When ZrTiGe2O8 [Immm] is calculated with r2SCAN, the formation energy from the elements is -2.60 eV per atom. We ran PBEsol on LaEuP2O8 [I-4m2] and found that its formation energy from the elements is -2.98 eV per atom. We ran MACE-MPA-0 (machine-learned potential) on Ir3Al4 intermetallic [C2/m] and found that its formation energy from the elements is -0.49 eV per atom. We ran PBE on Pt2SSe2Te [Cm] (remark: doubtful: it includes the strain energy of another functional's geometry) and found that its formation energy from the elements is -0.35 eV per atom. When NbReSi4 [C2/m] is calculated with PBE, the formation energy from the elements is -0.43 eV per atom. We ran rev-vdW-DF2 on a 2D sheet of NiTiO2Br2 [Pmm2] (1L) and found that its formation energy from the elements is -1.71 eV per atom. We ran r2SCAN on a 2D sheet of CrSiTe3 [R-3] (1L) (remark: doubtful: it includes the strain energy of another functional's geometry) and found that its formation energy from the elements is -0.32 eV per atom. We ran MACE-MPA-0 (machine-learned potential) on NaBa2ReO6 [Fm-3m] and found that its formation energy from the elements is -2.42 eV per atom. When GeSb2Te4 [R3m] is calculated with PET-OMAD-S (machine-learned potential) (remark: doubtful: it includes the strain energy of another functional's geometry), the formation energy from the elements is -0.11 eV per atom. In experiments on GeSb2Te4 (phase not stated), the formation enthalpy is -92 kJ/mol. We ran PBEsol on Sn2SiGeO8 [C2] and found that its formation energy from the elements is -1.78 eV per atom. When Ti2Nb3CN4 [Immm] is calculated with SevenNet-0 (machine-learned potential), the formation energy from the elements is -1.17 eV per atom. We ran MACE-MPA-0+D3(BJ) (machine-learned potential) on W2S3Se [Pm] and found that its formation energy from the elements is -0.85 eV per atom. When YAl5N6 (yttrium aluminum nitride) [P2/m] is calculated with r2SCAN, the formation energy from the elements is -1.39 eV per atom. We ran r2SCAN on NiSi2P3 [Imm2] (remark: doubtful: it includes the strain energy of another functional's geometry) and found that its formation energy from the elements is -0.32 eV per atom. When α-cristobalite SiO2 is calculated with PBE (remark: doubtful: it includes the strain energy of another functional's geometry), the formation energy from the elements is -2.79 eV per atom. In the lab, it shows a formation enthalpy of -909.5 kJ/mol (α-cristobalite, 298 K). When ZrTi2N3 (zirconium titanium nitride) [P-3m1] is calculated with PET-OMAD-S (machine-learned potential), the formation energy from the elements is -1.93 eV per atom. We ran PBE on GaAlO3 (gallium aluminum oxide) [R3c] (remark: doubtful: it includes the strain energy of another functional's geometry) and found that its formation energy from the elements is -2.36 eV per atom. When a 2D sheet of Hf3ZrSe8 (hafnium zirconium selenide) is calculated with PBEsol (remark: doubtful: it includes the strain energy of another functional's geometry), the formation energy from the elements is -1.31 eV per atom. We ran RPBE on a 2D sheet of Hf2Sn2TeS3Se4 and found that its formation energy from the elements is -0.83 eV per atom. We ran r2SCAN on Mg3ZnGe4O12 [C2] (remark: doubtful: it includes the strain energy of another functional's geometry) and found that its formation energy from the elements is -2.21 eV per atom. When a 2D sheet of LiCuHf2Se5 (lithium copper hafnium selenide) [Cmcm] (1L) is calculated with MACE-MPA-0+D3(BJ) (machine-learned potential), the formation energy from the elements is -1.04 eV per atom. We ran optB88-vdW on Ti6VW3Si6 (titanium vanadium tungsten silicide) [P312] and found that its formation energy from the elements is -0.52 eV per atom. We ran WC on CoNiSi4 [R-3m] (remark: doubtful: it includes the strain energy of another functional's geometry) and found that its formation energy from the elements is -0.50 eV per atom. We ran LDA on a 2D sheet of NiClBr [R3m] (1L) and found that its formation energy from the elements is -0.67 eV per atom.